DFT results

[r2SCAN+rVV10] RaGdAgSe3 [Cmcm]: energy of formation = -1.77 eV/atom
[DFT-r2SCAN] Ba2Au3Ga4Sb [P-4m2]: unscreened plasma energy of free electrons = 3.47 eV, least unscreened plasma energy over polarisations = 1.85 eV, lowest plasmon = 11.46 eV, plasmonic quality −ε1/ε2 at 633 nm = 0.14, sunlight absorbed by an opaque piece = 39 %, daylight through a 10 nm film = 25 %
[DFT-r2SCAN] Sc6AuC4 [Cmcm]: colour CIELAB (L*) = 73, colour CIELAB (a*) = -2, colour CIELAB (b*) = 2, colour CIELAB (C*) = 3
[DFT-r2SCAN] HfNi4As2 [P42/mnm]: states at the Fermi level per eV per atom of its element (Hf 5d) = 0.97, states at the Fermi level per eV per atom of its element (Ni 3d) = 1.00, states at the Fermi level per eV per atom of its element (As 4s) = 0.035, states at the Fermi level per eV per atom of its element (As 4p) = 0.33
[DFT-HSE06] NiPdS4 [C2/c]: calculated least direct gap = 1.34 eV, calculated band gap with spin-orbit coupling = 1.12 eV, calculated least direct gap with spin-orbit coupling = 1.34 eV
[DFT-r2SCAN] YMg3Ir [P21/m]: bulk modulus = 58 GPa
[DFT-HSE06] Mo2OF8 [C2/m]: sizes of the largest moments within atomic spheres (Mo) = 0.52 μB, sizes of the largest moments within atomic spheres (O) = 0.21 μB
[DFT-r2SCAN] LaAu(CO3)2 [C2/c]: energy above hull = 64 meV/atom, cohesive energy = 5.83 eV/atom, density = 5.24 g/cm³, formation energy with spin-orbit coupling = -1.864 eV/atom
[DFT-r2SCAN] V3Rh6Ga [P21/m]: volume = 13.6 Å³/atom
[r2SCAN+rVV10] Ba4AsSBr2 [P2/m]: resistivity times mean free path along worst axis = 38.3 ×10⁻¹⁶ Ω m²
[r2SCAN+rVV10] LiNpSn2Cl8 [P-1]: electron mass (at 11° from [110]) = 25 m_e
[r2SCAN+U+rVV10] K3Mn2SnBr9 [P-3m1]: hole mass (in the ab plane) = 0.93 m_e, hole mass (along c) = 6.3 m_e
[r2SCAN+rVV10] C12H10Cu2N4O8 [P21/c]: energy of formation = -0.42 eV/atom
[DFT-HSE06] Ca3Co2Te2O12 [P1]: calculated band gap = 2.91 eV
[DFT-r2SCAN] Ir3InGa2 [P4/mmm]: states at the Fermi level = 0.29 per eV per atom
[DFT-r2SCAN] Li2PtH4 [I4/mmm]: volume = 9.4 Å³/atom
[r2SCAN+rVV10] MgCd2MnTe4 [Pmm2]: electrons per atom (filled shells, Te 5p) = 5.1, band centre from the valence band top (filled shells, Te 5p) = -1.88 eV
[r2SCAN+rVV10] C12H11Cl2MnN5O [Cc]: electrons per atom (filled shells, Mn 3d) = 5.2, band centre from the valence band top (filled shells, Mn 3d) = -1.88 eV, electrons per atom (filled shells, C 2p) = 2.5, band centre from the valence band top (filled shells, C 2p) = -6.02 eV, electrons per atom (filled shells, O 2p) = 4.7, band centre from the valence band top (filled shells, O 2p) = -4.98 eV
[DFT-r2SCAN] PrPdGa [Pnma]: plasma frequency = 3.12 eV, rms Fermi velocity = 3.63 ×10⁵ m/s, resistivity times mean free path = 20.1 ×10⁻¹⁶ Ω m², lowest plasma frequency = 2.71 eV, highest plasma frequency = 3.38 eV, resistivity times mean free path along best axis = 17.1 ×10⁻¹⁶ Ω m²
[DFT-r2SCAN] MnRh5Zn4 [P4/mmm]: states at the Fermi level per eV per atom of its element (Mn 3d) = 0.47, states at the Fermi level per eV per atom of its element (Rh 4d) = 0.76, states at the Fermi level per eV per atom of its element (Zn 3d) = 0.023
[DFT-r2SCAN] K2CN2 [C2/m]: energy above hull = 0.0 meV/atom, cohesive energy = 4.38 eV/atom, density = 2.19 g/cm³
[r2SCAN+rVV10] TlYGeSe3 [P21/m]: mean Bader basin volume (Tl) = 30.4 Å³, mean Bader basin volume (Y) = 15.0 Å³, mean Bader basin volume (Ge) = 19.0 Å³, mean Bader basin volume (Se) = 34.6 Å³
[r2SCAN+U+rVV10] Mn2I3Br [P3m1]: hole mass (in the ab plane) = 1.1 m_e
[DFT-r2SCAN] Hf4C2SbAs [P-6m2]: electrons per atom (filled shells, Hf 5d) = 3.0, electrons per atom (filled shells, C 2p) = 3.4, band centre from the Fermi level (filled shells, C 2p) = -3.59 eV, electrons per atom (filled shells, Sb 5s) = 1.5, band centre from the Fermi level (filled shells, Sb 5s) = -10.11 eV, electrons per atom (filled shells, Sb 5p) = 3.5
[r2SCAN+U] Cs4K2CuSi2O8 [P42/mnm]: quadrupole coupling size (K) = 2.94 MHz, highest NQR line (K) = 1.49 MHz, field gradient Vzz (Cu) = -4.13 ×10²¹ V/m², field gradient's asymmetry (Cu) = 0.56, quadrupole coupling size (Cu) = 22.0 MHz, highest NQR line (Cu) = 11.5 MHz
[DFT-r2SCAN] Tl2CdZnF6 [P4/mmm]: energy above hull = 12 meV/atom, cohesive energy = 3.49 eV/atom, density = 7.44 g/cm³, formation energy with spin-orbit coupling = -2.255 eV/atom
[DFT-r2SCAN] V7Si [I4/mmm]: bulk modulus = 198 GPa
[DFT-r2SCAN] LaPd2Pt [P4/mmm]: mean Bader charge (La) = 1.52 e, mean Bader charge (Pd) = -0.36 e, mean Bader charge (Pt) = -0.79 e
[DFT-HSE06] Na2ThBr6 [Pnnm]: calculated band gap = 5.36 eV
[r2SCAN+rVV10 shifted to the HSE06 gap] GdBiOSe2 [P4/nmm]: calculated onset above band gap = 0.02 eV, onset of direct absorption at 10 per μm = 1.39 eV, efficiency of an ideal solar cell 0.5 μm thick by direct absorption = 30.7 %
[DFT-r2SCAN] YRuAl5 [P4/mmm]: interband ε2 (3 eV) = 14, interband ε2 (5 eV) = 11
[DFT-r2SCAN] Heusler AgAuZn2: absorption of a small sphere in water (400 to 700 nm) = 23 μm²/μm³, absorption of a small sphere in water (700 to 1350 nm) = 0.58 μm²/μm³